DFT results

[PET-OMAD-S (machine-learned potential)] tetragonal Ga4Al4PNSb6 (No. 121): aggregate compressional wave velocity V_P = 4.466 km s⁻¹, transverse sound velocity v_t of the polycrystalline aggregate = 2.442 km s⁻¹, elastic Debye temperature θ_D = 278.1 K
[PET-OMat-S (machine-learned potential)] trigonal InGa5P3As3 (No. 157): aggregate compressional wave velocity V_P = 4.923 km s⁻¹, transverse sound velocity v_t of the polycrystalline aggregate = 2.853 km s⁻¹, elastic Debye temperature θ_D = 330.6 K
[DFT (r2SCAN)] germanium-I: aggregate compressional wave velocity V_P = 5.240 km s⁻¹, transverse sound velocity v_t of the polycrystalline aggregate = 3.223 km s⁻¹, elastic Debye temperature θ_D = 372.8 K [measured: longitudinal speed of sound 5400 m/s (low frequency), transverse speed of sound 3.26 km/s, Debye temperature 374 K (diamond, 300 K)]
[DFT (PBE)] cubic Ga4Sb3As (No. 215): aggregate compressional wave velocity V_P = 4.128 km s⁻¹, transverse sound velocity v_t of the polycrystalline aggregate = 2.428 km s⁻¹, elastic Debye temperature θ_D = 262.6 K
[DFT (PBE)] orthorhombic Al4PAs2Sb (No. 25): aggregate compressional wave velocity V_P = 5.750 km s⁻¹, transverse sound velocity v_t of the polycrystalline aggregate = 3.298 km s⁻¹, elastic Debye temperature θ_D = 376.4 K
[DFT-LDA] YInSc2N4 (Pmm2): aggregate compressional wave velocity V_P = 7.906 km s⁻¹, transverse sound velocity v_t of the polycrystalline aggregate = 4.658 km s⁻¹, elastic Debye temperature θ_D = 670.2 K
[DFT (PBEsol)] Mn2ZnS3 (Immm) (remark: not the ground state): aggregate compressional wave velocity V_P = 5.061 km s⁻¹, transverse sound velocity v_t of the polycrystalline aggregate = 2.965 km s⁻¹, elastic Debye temperature θ_D = 392.6 K
[PET-OMAD-S (machine-learned potential)] monoclinic Ga2Al2SbAs3 (No. 6): aggregate compressional wave velocity V_P = 4.816 km s⁻¹, transverse sound velocity v_t of the polycrystalline aggregate = 2.730 km s⁻¹, elastic Debye temperature θ_D = 312.4 K
[DFT (r2SCAN)] monoclinic GaAl3SbAs3 (No. 6): aggregate compressional wave velocity V_P = 5.388 km s⁻¹, transverse sound velocity v_t of the polycrystalline aggregate = 3.096 km s⁻¹, elastic Debye temperature θ_D = 352.9 K
[PET-MAD-S 1.6 (machine-learned potential)] monoclinic In2Al2Ga4As5N3 (No. 6): aggregate compressional wave velocity V_P = 5.248 km s⁻¹, transverse sound velocity v_t of the polycrystalline aggregate = 2.922 km s⁻¹, elastic Debye temperature θ_D = 364.0 K
[DFT (PBEsol)] orthorhombic Ga5P2As3 (No. 44): aggregate compressional wave velocity V_P = 5.315 km s⁻¹, transverse sound velocity v_t of the polycrystalline aggregate = 3.106 km s⁻¹, elastic Debye temperature θ_D = 368.2 K
[DFT-LDA] CaMg3Se4 (Pm-3m): aggregate compressional wave velocity V_P = 5.393 km s⁻¹, transverse sound velocity v_t of the polycrystalline aggregate = 3.215 km s⁻¹, elastic Debye temperature θ_D = 382.5 K